DFT results

Compound; Symmetry; System; Functional; Remark; Result
C10H8N6Se2Zn; Cmce; (130) surface, ending in H over HSe, 2 C (out of C4H2N), N, C, CH (out of C4H2N), H, N, Zn, HSe, C3HN (out of C4H2N), N, C, N, C3H2N (out of C4H2N), Se (out of HSe), H, N, Zn, N and HSe, from the bulk band edges; r2SCAN+rVV10; -; ionization energy 5.95 eV
BaCu5AgP2; P4/mmm, no. 123; (100) surface, outermost layer BaCu2Ag, subsurface Cu3P2 and, on the other side, outermost layer Cu3P2, subsurface BaCu2Ag; r2SCAN; -; "γ_avg 1.03 J/m^2; average tensile surface stress (τ11 + τ22)/2 0.7 N/m"
corundum (Al2O3); -; complex of a vacant oxygen site and a vacant oxygen site (Vac_O–Vac_O); r2SCAN; "v_O–v_O(-4) may not be converged; the host may rearrange around v_O–v_O(-4)"; metastable (-4/-3) thermodynamic transition level above the valence band edge 7.38 eV
HfO2; -; oxygen vacancy (Vac_O) diffusion, polar orthorhombic, charge state +2; HSE06; not checked against measurements; E_mig for one 2.54 Å hop (second-shortest jump length) 0.47 eV
YSc3O6; Ia-3, no. 206; -; r2SCAN; -; volume 12.6 A^3/atom
Na3BeAlSi2O8; P21212, no. 18; (001) surface, outermost layer BeO2, subsurface 2 Na, from the bulk band edges; r2SCAN; -; conduction band minimum below the vacuum level 1.09 eV
rutile TiO2; P42/mnm, no. 136; copper incorporated on the titanium sublattice (Cu_Ti); DD-RSH-CAM; further charges may be stable; "(-2/-1) thermodynamic transition level above the valence band edge 0.98 eV; (-2/-1) thermodynamic transition level below the conduction band edge 3.09 eV"
orthorhombic ZnSb; -; tin incorporated on the antimony sublattice (Sn_Sb), optimal growth conditions for forming the defect; r2SCAN with HSE06 band edges; -; energy of defect formation with the Fermi level at the gap centre 0.31 eV
BaIn2; Imma, no. 74; (011) surface, outermost layer Ba, subsurface In; r2SCAN; -; surface energy 0.48 J/m^2
Ca3WO6; R-3, no. 148; calcium on the tungsten site (Ca_W), crystallographic site 3b, atomic coordinates (0, 0, 0.5); HSE06; -; "(-3/0) thermodynamic transition level above the valence band edge 2.46 eV; (-3/0) thermodynamic transition level below the conduction band edge 2.42 eV; (-4/-3) thermodynamic transition level above the valence band edge 2.97 eV; (-4/-3) thermodynamic transition level below the conduction band edge 1.91 eV"
YbMg2Bi2; P-3m1, no. 164; (10-11) surface, outermost layer Mg, subsurface Bi; r2SCAN+rVV10; -; out-of-plane displacement of outer magnesium atoms (positive away from the slab centre) -0.34 Å
Mg2MnTe3; Cc, no. 9; (010) surface, outermost layer MgMnTe2, subsurface Mg2Te2, from the bulk band edges; HSE06; -; ionization energy 6.26 eV
Cs2Al2Si3O10; Fdd2; (010) surface, ending in AlO over O, from the bulk band edges; HSE06; -; ionization energy 8.04 eV
BiGaTeO6; P312, no. 149; fluorine incorporated on the oxygen sublattice (F_O), optimal growth conditions for forming the defect; r2SCAN with HSE06 band edges; -; "defect formation energy at the valence band maximum (q = +1) -0.92 eV; defect formation energy at the valence band maximum (q = 0) 1.60 eV; defect formation energy at the valence band maximum (q = -1) 3.47 eV"
Hf0.889Zr0.111Se2; P-3m1; random alloy; r2SCAN+rVV10; -; volume 25.3 A^3/atom
ThCr2Si2-type SrCo2Si2; I4/mmm; (101) surface, ending in Si over Co; r2SCAN; -; out-of-plane displacement of outer silicon atoms (positive away from the slab centre) 0.01 Å